interstitial H in a stack of monoclinic HfO2(010) between TiN(001) electrodes with 7.5 extra O per nm², in HfO2 (monoclinic), d = 8.4 Å from the outer electrode plane at interface 1, 9.4x10^13 cm^-2 | HSE06 (remark: one site in one model; only one void was searched; not checked against measurements) | E_f at the electrode's EF (H2 molecule reference): 0.96 eV